DFT results

formula & space group & case & theory & density of states within about 0.2 eV of the Fermi level [states/eV per atom] \\
\hline
HfZrMoZn & F$\bar{4}$3m, No. 216 & (110) surface plane, 7.0 Å thin film & hybrid DFT (HSE06) & 0.736 \\